Computed values

MS-PBEl run on Hg3 Pb2 S4 Se1 in #44 finished: harmonic mean of the directional hole effective masses = 0.509 m₀